Compound  Space group  System  Theory  Result
uranium rhodium silicide (URh2Si2)  Fmmm  -  PBEsol  lattice parameter a 5.611 Å; lattice constant b 5.615 Å; length of lattice vector c 9.983 Å
Rb2HfClBr5  I4mm  Te_Br (5-fold site), 1 in 20  HSE06  lattice parameter a 7.687 Å; length of lattice vector c 10.93 Å; average distance from the impurity site to its closest neighbour 2.851 Å; change in average atomic volume 1.757 %